Simulation summary

When a Sb-on-Ge substitution (site 5 of 5) in monoclinic germanium carbide (Cm) (1/15 substitution) is calculated with DFT (r2SCAN), the substitution energy E_sub is 3.48 eV.
We ran DFT (PBE) on a Ge-on-Sb substitution in tetragonal Al3As2Sb (I-4m2) (1/5 substitution) and found that its substitution energy E_sub is 0.92 eV.
When a Ge-on-N substitution (site 6 of 6) in trigonal Al3GaIn2N6 (P3m1) (1/18 substitution) is calculated with MACE-MPA-0+D3(BJ) (machine-learned potential), the substitution energy E_sub is 4.45 eV.
When an Al-on-Sn substitution in monoclinic O6Si2Sn (C2) (1/4 substitution) is calculated with PBEsol+D3(BJ) (remark: doubtful: it includes the strain energy of another functional's geometry), the substitution energy E_sub is -1.89 eV.
We ran DFT (LDA) on an I-on-Se substitution (site 2 of 6) in trigonal MgSe2Zn (P3m1) (1/18 substitution) (remark: doubtful: it includes the strain energy of another functional's geometry) and found that its substitution energy E_sub is 1.73 eV.
We ran DFT (r2SCAN) on Sb substituting for Ge in Ge3SiO8 (R-3) (1 in 6) (remark: doubtful) and found that its substitution energy E_sub is 2.14 eV.
We ran MACE-MPA-0 (machine-learned potential) on a Ga-on-Mg substitution in trigonal Hg2MgSTe2 (P3m1) (1/4 substitution) and found that its substitution energy E_sub is 1.11 eV.
When a P-on-C substitution in zirconium carbosulfide MAX phase (1/8 substitution) is calculated with DFT (PBE) (remark: doubtful: it includes the strain energy of another functional's geometry), the substitution energy E_sub is 0.28 eV.
When a Ni-on-Cu substitution in stannite Cu2GeTe4Zn (1/8 substitution) is calculated with DFT (LDA) (remark: doubtful: it includes the strain energy of another functional's geometry), the substitution energy E_sub is 0.43 eV.
We ran SevenNet-l3i5 (machine-learned potential) on a Nb-on-Ti substitution in trigonal titanium dioxide (P3121) (1/9 substitution) and found that its substitution energy E_sub is 1.25 eV.
We ran MACE-MPA-0+D3(BJ) (machine-learned potential) on V substituting for Mo in WMoSe4 (C2/m) (1 in 4) and found that its substitution energy E_sub is 0.20 eV.
We ran DFT (PBE) on a Ga-on-Si substitution in cubic palladium monosilicide (P213) (1/16 substitution) and found that its substitution energy E_sub is -0.65 eV.
When a P-on-N substitution in trigonal molybdenum mononitride (P3m1) (1/18 substitution) is calculated with DFT (LDA) (remark: doubtful: it includes the strain energy of another functional's geometry), the substitution energy E_sub is 1.72 eV.
When a substitutional Zr dopant in tetragonal niobium (I4/mmm) (biaxial ε∥ = +1.5% on (001), doping level 1/32) is calculated with r²SCAN+SOC (remark: doubtful: it includes the strain energy of another functional's geometry), the substitution energy E_sub is 0.36 eV.
When an As-on-Te substitution (site 1 of 2) in trigonal SSeTe2Zr2 (P3m1) (1/8 substitution) is calculated with DFT (r2SCAN) (remark: doubtful: it includes the strain energy of another functional's geometry), the substitution energy E_sub is 0.90 eV.
We ran LAK on a Tl-on-Pb substitution (site 3 of 3) in tetragonal MgO4Pb3 (P4mm) (1/12 substitution) (remark: doubtful: it includes the strain energy of another functional's geometry) and found that its substitution energy E_sub is 1.94 eV.
When a Cl-on-S substitution (site 2 of 3) in monoclinic S8Ti5 (C2/m) (1/16 substitution) is calculated with PET-OMat-S (machine-learned potential), the substitution energy E_sub is -0.13 eV.
When a Ti-on-Ga substitution in rhombohedral IGZO (R3m) (1/4 substitution) is calculated with MACE-MPA-0 (machine-learned potential), the substitution energy E_sub is -2.77 eV.
When a S-on-Cl substitution (next to 1 Li) in tetragonal Cl4Cs2InLi (P4mm) (1/16 substitution) is calculated with PBE+D3 (remark: doubtful: it includes the strain energy of another functional's geometry), the substitution energy E_sub is 3.37 eV.
When a Sn-on-Ga substitution (site 2 of 4) in monoclinic Ga6NP5 (Cm) (1/18 substitution) is calculated with PET-OMAD-S (machine-learned potential), the substitution energy E_sub is 0.64 eV.
We ran DFT (PBE) on a Si-on-Ga substitution (site 2 of 3) in orthorhombic AlB3Ga4N8 (Pmm2) (1/8 substitution) and found that its substitution energy E_sub is 0.18 eV.
We ran PET-MAD-S 1.6 (machine-learned potential) on an Al-on-Si substitution (next to 3 Ge and 1 Si) in triclinic Ge2Si3 (P-1) (1/18 substitution) and found that its substitution energy E_sub is 0.28 eV.
We ran DFT (r2SCAN) on a Co-on-Pt substitution in fluorite-type Ga2Pt (1/8 substitution) (remark: doubtful) and found that its substitution energy E_sub is 1.55 eV.
When Ti substituting for V in VWN2 (Pmm2) (1 in 8) is calculated with PET-OMat-S (machine-learned potential), the substitution energy E_sub is -1.12 eV.